Calculated properties

## B-substituted wurtzite AlN (4.17% cation-site substitution), (0001) film, 0% biaxial strain, one Al$_{46}$B$_{2}$N$_{48}$ SQS
DFT-r2SCAN results
remark: the same calculation in r2SCAN+rVV10 missed its lab check
thickness-mode electromechanical coupling coefficient kt²: 5.9 %